Simulation summary

compound & space group & functional & remark & result \\
\hline
Be3HgS2Se2 & Pmm2 & r2SCAN meta-GGA & doubtful & hole effective mass (harmonic mean over directions) 0.681 m₀ \\
scandium indium gallium nitride Sc3InGa2N6 & P3m1 & r2SCAN meta-GGA & - & lowest optical phonon frequency at Γ (imaginary shown as negative) 75.49 cm-1; average high-frequency dielectric constant 8.418; static refractive index n(0) averaged over directions 2.901 \\
intermetallic SrMg2Bi2 & P-3m1 & SCAN & - & electron effective mass 0.05 m₀ \\
YScIr4 & F-43m & GGA-PBE & doubtful: it includes the strain energy of another functional's geometry & formation enthalpy -0.75 eV/atom \\